Computed values

Calculations on Mn2Fe3Al4 in I4/mmm with DFT-r2SCAN yield a formation energy per atom of -0.21 eV per atom.
Calculations on rubidium metavanadate in Pbcm with DFT-r2SCAN yield a formation energy per atom of -2.54 eV per atom.